First-principles data

Task: estimate the LDA result for In3PBi2 in P4/mmm.
Answer: calculated band gap 0.00 eV

Q: What does LDA give for BeMg3S4 in P-43m?
A: The hole mass (harmonic mean over directions) is 0.698 m_e.